DFT (PBEsol) gives a sheet of Te2 Zr1 (uniaxial strain ε_xx = +0.5%, x ∥ shortest lattice vector) a calculated band gap E_g of 0.0 eV. DFT (PBE) gives CoCu5Sn6 (space group R-3) (-1.5% biaxial strain in the (0001) plane) a calculated band gap E_g of 0.0 eV. rSCAN gives C1 In2 N1 (space group #166) a calculated band gap E_g of 0.0 eV. DFT (PBE) predicts that Al3 As1 Sb2 (space group #44) has a calculated band gap E_g of 1.1 eV. DFT (PBE) gives ScGaAlN3 (space group Imm2) (on the lattice of ScInAlN3) a calculated band gap E_g of 1.6 eV. PBE+SOC gives O3 Pb1 Si1 (space group #221) ((111) plane strained biaxially by +0.8%) a calculated band gap E_g of 1.0 eV. PBEsol+D3(BJ) predicts that Al2 Br1 Cl1 Se2 (space group #25) ((001) plane strained biaxially by +2.4%) has a calculated band gap E_g of 1.3 eV. PBE+D3(BJ) predicts that VSnS4 (space group P3m1) (spins ferromagnetic) has a calculated band gap E_g of 0.0 eV. AM05 gives Ba1 O3 Sr2 (space group #164) (ε_[0001] = -3%, uniaxial) a calculated band gap E_g of 2.7 eV. mBJ gives K1 Li1 Te1 (space group #129) ((001) plane strained biaxially by -2%) a calculated band gap E_g of 3.9 eV. DFT-LDA predicts that CsBaBr3 (space group Pnma) (on the lattice of CsSrBr3) has a calculated band gap E_g of 4.8 eV. HSE06@PBE predicts that Cd1 O4 Sn3 (space group #99) has a calculated band gap E_g of 0.9 eV. DFT (PBE) predicts that Hf7 Sr1 (space group #25) ((001) plane strained biaxially by +2.25%) has a calculated band gap E_g of 0.0 eV. HSE06@PBE predicts that S2 Se1 Sn3 (space group #12) (ε_[001] = +1%, uniaxial) has a calculated band gap E_g of 0.6 eV. PBE0@PBE predicts that hexagonal RbMgF3 (space group P63/mmc) (+2.4% biaxial strain in the (0001) plane) has a calculated band gap E_g of 9.8 eV. HSE06 hybrid DFT gives Al1 Cd4 O8 V1 (space group #10) a calculated band gap E_g of 1.5 eV. HSE06@PBE predicts that Ag1 O1 Rb1 (space group #139) (constrained to the CsAgO lattice) has a calculated band gap E_g of 2.9 eV. PBE+D3 predicts that Ag1 Ca1 (space group #63) ((001) plane strained biaxially by -0.5%) has a calculated band gap E_g of 0.0 eV. HSE06 hybrid DFT predicts that S2 Ti1 (space group #186) has a calculated band gap E_g of 0.5 eV. As measured, S2 Ti1 (1T, P-3m1) has a band gap of 0.17 eV. HSE06@PBE predicts that KAu3S2 (space group C2/m) (-2.25% biaxial strain in the (001) plane, other dimensions held) has a calculated band gap E_g of 2.0 eV. rSCAN predicts that O4 V1 W1 (space group #71) has a calculated band gap E_g of 0.0 eV. AM05 gives In3SbAs2 (space group P3m1) a calculated band gap E_g of 0.0 eV. r2SCAN+rVV10 gives Ta4NbCr3C4 (space group Pm) (on the lattice of Ta4NbMo3C4) a calculated band gap E_g of 0.0 eV. DFT-LDA predicts that Co1 Ni1 Si4 (space group #166) (ε_[0001] = -0.75%, uniaxial) has a calculated band gap E_g of 0.0 eV. SCAN predicts that C1 Ge3 Hf1 Si3 (space group #25) has a calculated band gap E_g of 0.0 eV. PBE0+D3(BJ) gives Ba1 Ca1 O6 Ti2 (space group #6) a calculated band gap E_g of 4.4 eV. DFT (PBEsol) predicts that a sheet of WMoSe3Te (+0.75% uniaxial strain along a shortest lattice vector) has a calculated band gap E_g of 1.3 eV. HSEsol gives ScAlO3 (space group C2/c) a calculated band gap E_g of 5.8 eV. HSE06@PBE predicts that AlB7N8 (space group Cm) has a calculated band gap E_g of 3.5 eV. r2SCAN+rVV10 predicts that Ge2 In1 Sb1 Te5 (space group #156) has a calculated band gap E_g of 0.0 eV. DFT (PBEsol) gives Co3 Ir1 (space group #187) ((0001) plane strained biaxially by -2%) a calculated band gap E_g of 0.0 eV. PBE0@PBE predicts that Nb2 O9 Pb4 (space group #164) has a calculated band gap E_g of 4.3 eV.